{"compound": "a-Ga-Zn-O (cation ratio Ga:Zn = 2:1)", "system": "O atom (neighbours Ga at 1.84 Å (which has 4 O), Ga at 1.87 Å (4 O), Zn at 2.06 Å (2 O); 3.32 Å from the defect) at an O vacancy (charge 0; the missing O was bonded to 2 Ga and 2 Zn; nearest metals Zn at 1.6 Å, Zn at 1.6 Å, Ga at 1.9 Å, Ga at 2.5 Å and Ga at 3.5 Å)", "method": "r²SCAN", "remark": "such values missed their lab check; a learned potential made the glass", "¹⁷O quadrupolar coupling constant C_Q [MHz]": 5.49, "quadrupolar asymmetry": 0.85}
{"compound": "a-Ga-Zn-O (cation ratio Ga:Zn = 5:1)", "system": "O atom (bonded to 3 Ga; 3.66 Å from the defect) at an O vacancy holding two H (charge 0; as two H on metals; the missing O was bonded to 3 Ga; nearest metals Ga at 1.7 Å, Ga at 1.9 Å, Ga at 2.1 Å, Zn at 2.9 Å and Ga at 3.0 Å)", "method": "HSE06 on r²SCAN geometries", "remark": "such values missed their lab check; a learned potential made the glass", "¹⁷O quadrupolar coupling constant C_Q [MHz]": 5.05}
{"compound": "a-Ga-Zn-O (cation ratio Ga:Zn = 1:1)", "system": "O atom (bonded to 3 Ga; 2.22 Å from the defect) at an O vacancy (charge 0; the missing O was bonded to 2 Ga and 1 Zn; nearest metals Ga at 1.4 Å, Zn at 1.9 Å, Ga at 2.0 Å, Ga at 3.3 Å and Ga at 3.4 Å)", "method": "HSE06 on r²SCAN geometries", "remark": "such values missed their lab check; a learned potential made the glass", "¹⁷O quadrupolar coupling constant C_Q [MHz]": 6.41}
{"compound": "a-InGaZnO4 obtained at a quenching rate of 3 K ps⁻¹", "system": "O atom (bonded to 3 In and 1 Zn; 3.22 Å from the defect) at interstitial H (charge +1; as a hydroxyl; nearest metals Ga at 2.5 Å, In at 2.7 Å, Ga at 2.9 Å, In at 3.1 Å and Zn at 3.1 Å)", "method": "HSE06 on r²SCAN geometries", "remark": "such values missed their lab check; a learned potential made the glass", "¹⁷O quadrupolar coupling constant C_Q [MHz]": -1.64}
{"compound": "a-In-Zn-O (cation ratio In:Zn = 1:3)", "system": "O atom (bonded to 4 Zn; 3.18 Å from the defect) at an O vacancy with one H 3.2 Å away (charge -1; as H on metal; the missing O was bonded to 4 Zn; the metals nearest to the vacant site are Zn at 1.5 Å, Zn at 1.6 Å, Zn at 2.0 Å, Zn at 2.7 Å and Zn at 3.2 Å)", "method": "r²SCAN", "remark": "such values missed their lab check; a learned potential made the glass; it may ionize in a larger cell; metals trap two of the electrons, and in HSE06 such forms are almost never as stable as charge +1", "¹⁷O quadrupolar coupling constant C_Q [MHz]": -2.49, "quadrupolar asymmetry": 0.74}
{"compound": "a-Ga-Zn-O (cation ratio Ga:Zn = 1:2)", "system": "O atom (bonded to 2 Ga and 2 Zn; to 1 Ga and 3 Zn without the defect; 3.64 Å from the defect) at an O vacancy (charge 0; the missing O was bonded to 1 Ga and 3 Zn; nearest metals Zn at 1.4 Å, Zn at 1.8 Å, Zn at 1.8 Å, Ga at 3.2 Å and Zn at 3.2 Å)", "method": "r²SCAN", "remark": "such values missed their lab check; a learned potential made the glass; includes a lasting rearrangement of the glass", "¹⁷O quadrupolar coupling constant C_Q [MHz]": 3.19, "quadrupolar asymmetry": 0.88}
{"compound": "amorphous In-Ga oxide (In:Ga = 1:2)", "system": "O atom (bonded to 3 Ga at 1.87 to 1.93 Å), defect-free, quenched sample 3", "method": "r²SCAN with semicore states", "remark": "such values missed their lab check; a learned potential made the glass", "¹⁷O quadrupolar coupling constant C_Q [MHz]": 5.67}
{"compound": "a-In-Ga-O (cation ratio In:Ga = 3:1)", "system": "O atom (bonded to 4 In; 3.14 Å from the defect) at an O vacancy holding two H (charge +2; as one H on metal and a hydroxyl; the missing O was bonded to 4 In; nearest metals In at 2.2 Å, In at 2.2 Å, In at 2.2 Å, In at 2.7 Å and In at 3.8 Å)", "method": "LAK on r²SCAN geometries", "remark": "such values missed their lab check; a learned potential made the glass; the sign means little, as η is near 1", "¹⁷O quadrupolar coupling constant C_Q [MHz]": 1.84}
{"compound": "amorphous form of Ga2O3", "system": "O atom (bonded to 3 Ga; 3.22 Å from the defect) at interstitial H (charge -1; as a hydroxyl; nearest metals Ga at 2.4 Å, Ga at 2.5 Å, Ga at 2.6 Å, Ga at 2.6 Å and Ga at 2.9 Å)", "method": "r²SCAN", "remark": "such values missed their lab check; a learned potential made the glass; metals trap two of the electrons; includes a lasting rearrangement of the glass", "¹⁷O quadrupolar coupling constant C_Q [MHz]": 5.41, "quadrupolar asymmetry": 0.31}
{"compound": "amorphous InGaZnO_x (In/Ga/Zn molar ratio 3/2/1)", "system": "O atom (bonded to 4 In; 3.15 Å from the defect) at an O vacancy holding one H (charge +1; as H on metal; the missing O was bonded to 3 In; nearest metals In at 2.0 Å, In at 2.5 Å, In at 3.2 Å, In at 3.3 Å and Ga at 3.5 Å)", "method": "r²SCAN", "remark": "such values missed their lab check; a learned potential made the glass; the sign means little, as η is near 1", "¹⁷O quadrupolar coupling constant C_Q [MHz]": -1.74, "quadrupolar asymmetry": 0.99}
{"compound": "a-In-Zn-O (cation ratio In:Zn = 2:1)", "system": "O atom (bonded to 2 In and 1 Zn at 1.93 to 2.14 Å), defect-free, quenched sample 4", "method": "r²SCAN with semicore states", "remark": "such values missed their lab check; a learned potential made the glass", "¹⁷O quadrupolar coupling constant C_Q [MHz]": 5.73}
{"compound": "amorphous InGaZnO_x (In/Ga/Zn molar ratio 1/1/2)", "system": "O atom (bonded to 2 Ga and 1 Zn; 3.10 Å from the defect) at an O vacancy with one H 3.7 Å away (charge -1; as H on metal; the missing O was bonded to 2 Ga and 1 Zn; the metals nearest to the vacant site are Zn at 1.4 Å, In at 1.9 Å, Zn at 2.3 Å, Ga at 3.0 Å and Zn at 3.3 Å)", "method": "HSE06 on r²SCAN geometries", "remark": "such values missed their lab check; a learned potential made the glass; metals trap two of the electrons, and in HSE06 such forms are almost never as stable as charge +1", "¹⁷O quadrupolar coupling constant C_Q [MHz]": 5.64}
{"compound": "amorphous In-Ga-Zn oxide (In:Ga:Zn = 1:2:1)", "system": "O atom (bonded to 1 In, 2 Ga and 1 Zn; 3.58 Å from the defect) at interstitial H (charge -1; as H on metal; nearest metals Ga at 1.6 Å, In at 2.1 Å, Zn at 2.9 Å, Zn at 3.4 Å and Zn at 3.4 Å)", "method": "HSE06 on r²SCAN geometries", "remark": "such values missed their lab check; a learned potential made the glass; usually not the lowest form at this charge; includes a lasting rearrangement of the glass", "¹⁷O quadrupolar coupling constant C_Q [MHz]": 4.08}
{"compound": "amorphous form of In2O3", "system": "O atom (bonded to 4 In; 3.70 Å from the defect) at an O vacancy holding one H (charge +1; as H on metal; the missing O was bonded to 3 In; nearest metals In at 2.1 Å, In at 2.2 Å, In at 2.3 Å, In at 3.1 Å and In at 3.2 Å)", "method": "r²SCAN", "remark": "such values missed their lab check; a learned potential made the glass", "¹⁷O quadrupolar coupling constant C_Q [MHz]": -1.86, "quadrupolar asymmetry": 0.54}
{"compound": "amorphous In-Ga-Zn oxide (In:Ga:Zn = 4:1:1)", "system": "O atom (bonded to 1 In and 2 Ga; 2.21 Å from the defect) at interstitial H (charge +1; as a hydroxyl; nearest metals Zn at 2.4 Å, Zn at 2.5 Å, In at 2.6 Å, Ga at 2.6 Å and Ga at 2.8 Å)", "method": "HSE06 on r²SCAN geometries", "remark": "such values missed their lab check; a learned potential made the glass", "¹⁷O quadrupolar coupling constant C_Q [MHz]": 5.64}
{"compound": "amorphous InGaZnO_x (In/Ga/Zn molar ratio 2/1/3)", "system": "O atom (bonded to 2 Ga and 1 Zn; 3.94 Å from the defect) at an O vacancy holding one H (charge -1; as H on metal; the missing O was bonded to 2 In and 2 Zn; nearest metals Zn at 1.5 Å, In at 1.7 Å, Zn at 2.1 Å, In at 2.5 Å and In at 3.5 Å)", "method": "HSE06 on r²SCAN geometries", "remark": "such values missed their lab check; a learned potential made the glass; it may ionize in a larger cell; metals trap two of the electrons, and in HSE06 such forms are almost never as stable as charge +1", "¹⁷O quadrupolar coupling constant C_Q [MHz]": 5.58}
{"compound": "a-Ga-Zn-O (cation ratio Ga:Zn = 1:5)", "system": "O atom (of a hydroxyl; neighbours Zn at 2.01 Å (which has 4 O), Zn at 2.03 Å (3 O), Zn at 2.06 Å (4 O); H at 0.980 Å; 0.98 Å from the defect) at interstitial H (charge -1; as a hydroxyl; nearest metals Zn at 2.4 Å, Zn at 2.5 Å, Zn at 2.5 Å, Zn at 2.6 Å and Ga at 2.8 Å)", "method": "LAK on r²SCAN geometries", "remark": "such values missed their lab check; a learned potential made the glass; metals trap two of the electrons, and in HSE06 such forms are almost never as stable as charge +1; includes a lasting rearrangement of the glass", "¹⁷O quadrupolar coupling constant C_Q [MHz]": -5.38, "quadrupolar asymmetry": 0.07}
{"compound": "amorphous In-Ga-Zn oxide (In:Ga:Zn = 5:1:6)", "system": "O atom (bonded to 1 In and 3 Zn; 2.89 Å from the defect) at interstitial H (charge +1; as a hydroxyl; nearest metals In at 2.6 Å, Zn at 2.7 Å, In at 2.8 Å, In at 2.8 Å and Ga at 2.9 Å)", "method": "HSE06 on r²SCAN geometries", "remark": "such values missed their lab check; a learned potential made the glass", "¹⁷O quadrupolar coupling constant C_Q [MHz]": -1.60}
{"compound": "a-In-Ga-O (cation ratio In:Ga = 1:5)", "system": "O atom (bonded to 3 Ga; 3.73 Å from the defect) at an O vacancy holding two H (charge 0; as two H on metals; the missing O was bonded to 3 Ga; nearest metals Ga at 2.0 Å, Ga at 2.1 Å, Ga at 2.5 Å, Ga at 3.4 Å and In at 3.5 Å)", "method": "r²SCAN", "remark": "such values missed their lab check; a learned potential made the glass", "¹⁷O quadrupolar coupling constant C_Q [MHz]": 5.85, "quadrupolar asymmetry": 0.27}
{"compound": "amorphous InGaZnO_x (In/Ga/Zn molar ratio 5/1/3)", "system": "O atom (bonded to 3 In; 3.25 Å from the defect) at interstitial H (charge +1; as a hydroxyl; nearest metals In at 2.5 Å, Ga at 2.5 Å, Zn at 2.9 Å, In at 2.9 Å and In at 3.1 Å)", "method": "LAK on r²SCAN geometries", "remark": "such values missed their lab check; a learned potential made the glass; includes a lasting rearrangement of the glass", "¹⁷O quadrupolar coupling constant C_Q [MHz]": 4.02}
{"compound": "amorphous InGaZnO_x (In/Ga/Zn molar ratio 1/3/6)", "system": "O atom (bonded to 2 Ga and 1 Zn; 3.41 Å from the defect) at an O vacancy (charge 0; the missing O was bonded to 1 Ga and 3 Zn; nearest metals Zn at 1.4 Å, Ga at 1.6 Å, Zn at 2.4 Å, Zn at 2.6 Å and Zn at 3.3 Å)", "method": "LAK on r²SCAN geometries", "remark": "such values missed their lab check; a learned potential made the glass; includes a lasting rearrangement of the glass", "¹⁷O quadrupolar coupling constant C_Q [MHz]": 5.19}
{"compound": "amorphous InGaZnO_x (In/Ga/Zn molar ratio 1/1/4)", "system": "O atom (bonded to 1 In, 1 Ga and 2 Zn at 1.98 to 2.22 Å), defect-free, quenched sample 6", "method": "r²SCAN with semicore states", "remark": "such values missed their lab check; a learned potential made the glass", "¹⁷O quadrupolar coupling constant C_Q [MHz]": 1.66}
{"compound": "amorphous InGaZnO_x (In/Ga/Zn molar ratio 3/1/1)", "system": "O atom (bonded to 2 In and 1 Zn at 1.97 to 2.20 Å), defect-free, quenched sample 5", "method": "LAK on r²SCAN geometries", "remark": "such values missed their lab check; a learned potential made the glass", "¹⁷O quadrupolar coupling constant C_Q [MHz]": -3.91}
{"compound": "amorphous InGaZnO_x (In/Ga/Zn molar ratio 1/4/1)", "system": "O atom (bonded to 2 Ga and 1 Zn; 3.72 Å from the defect) at interstitial H (charge -1; as a hydroxyl; nearest metals Zn at 2.4 Å, Ga at 2.4 Å, Ga at 2.4 Å, Ga at 2.5 Å and Ga at 2.7 Å)", "method": "r²SCAN", "remark": "such values missed their lab check; a learned potential made the glass; metals trap two of the electrons, and in HSE06 such forms are almost never as stable as charge +1; includes a lasting rearrangement of the glass", "¹⁷O quadrupolar coupling constant C_Q [MHz]": 4.76, "quadrupolar asymmetry": 0.64}
{"compound": "a-In-Ga-O (cation ratio In:Ga = 2:1)", "system": "O atom (bonded to 2 In and 1 Ga; 3.27 Å from the defect) at an O vacancy (charge 0; the missing O was bonded to 2 In and 1 Ga; nearest metals In at 1.7 Å, In at 1.9 Å, Ga at 2.0 Å, In at 3.6 Å and In at 3.8 Å)", "method": "LAK on r²SCAN geometries", "remark": "such values missed their lab check; a learned potential made the glass", "¹⁷O quadrupolar coupling constant C_Q [MHz]": -2.20}
{"compound": "amorphous InGaZnO_x (In/Ga/Zn molar ratio 2/3/1)", "system": "O atom (bonded to 4 In; 3.44 Å from the defect) at an O vacancy (charge +2; the missing O was bonded to 4 In; nearest metals In at 2.0 Å, In at 2.3 Å, In at 2.3 Å, In at 2.4 Å and Ga at 3.8 Å)", "method": "r²SCAN", "remark": "such values missed their lab check; a learned potential made the glass; includes a lasting rearrangement of the glass", "¹⁷O quadrupolar coupling constant C_Q [MHz]": 2.97, "quadrupolar asymmetry": 0.40}
{"compound": "a-In-Zn-O (cation ratio In:Zn = 1:2)", "system": "O atom (bonded to 1 In and 3 Zn; 2.63 Å from the defect) at an O vacancy holding one H (charge -1; as H on metal; the missing O was bonded to 1 In and 3 Zn; nearest metals Zn at 1.9 Å, Zn at 2.1 Å, In at 2.3 Å, Zn at 2.4 Å and Zn at 2.8 Å)", "method": "r²SCAN", "remark": "such values missed their lab check; a learned potential made the glass; it may ionize in a larger cell; metals trap two of the electrons, and in HSE06 such forms are almost never as stable as charge +1; the sign means little, as η is near 1", "¹⁷O quadrupolar coupling constant C_Q [MHz]": -1.61, "quadrupolar asymmetry": 0.97}
{"compound": "amorphous InGaZnO_x (In/Ga/Zn molar ratio 10/1/1)", "system": "O atom (bonded to 2 In and 1 Ga; 2.84 Å from the defect) at an O vacancy holding two H (charge +2; as one H on metal and a hydroxyl; the missing O was bonded to 2 Ga and 1 Zn; nearest metals Ga at 1.8 Å, Zn at 1.9 Å, Ga at 2.8 Å, Ga at 3.2 Å and In at 3.5 Å)", "method": "r²SCAN", "remark": "such values missed their lab check; a learned potential made the glass", "¹⁷O quadrupolar coupling constant C_Q [MHz]": 4.89, "quadrupolar asymmetry": 0.31}
{"compound": "a-In-Zn-O (cation ratio In:Zn = 5:1)", "system": "O atom (bonded to 4 In; 3.11 Å from the defect) at an O vacancy holding two H (charge 0; as two H on metals; the missing O was bonded to 3 In; nearest metals In at 1.8 Å, In at 2.3 Å, In at 2.4 Å, In at 3.1 Å and In at 3.3 Å)", "method": "HSE06 on r²SCAN geometries", "remark": "such values missed their lab check; a learned potential made the glass", "¹⁷O quadrupolar coupling constant C_Q [MHz]": -2.90}
{"compound": "amorphous In-Ga-Zn oxide (In:Ga:Zn = 1:3:2)", "system": "O atom (bonded to 2 Ga and 1 Zn; 2.78 Å from the defect) (the lower in coupling of 2 such) at interstitial H (charge +1; as a hydroxyl; nearest metals Ga at 2.3 Å, Ga at 2.4 Å, Zn at 2.5 Å, Zn at 2.9 Å and Ga at 3.1 Å)", "method": "LAK on r²SCAN geometries", "remark": "such values missed their lab check; a learned potential made the glass; includes a lasting rearrangement of the glass", "¹⁷O quadrupolar coupling constant C_Q [MHz]": 5.35}
{"compound": "a-In-Zn-O (cation ratio In:Zn = 1:1)", "system": "O atom (bonded to 2 In and 2 Zn at 1.92 to 2.27 Å) (the lower in coupling of 2 such), defect-free, quenched sample 7", "method": "LAK on r²SCAN geometries", "remark": "such values missed their lab check; a learned potential made the glass", "¹⁷O quadrupolar coupling constant C_Q [MHz]": 1.76}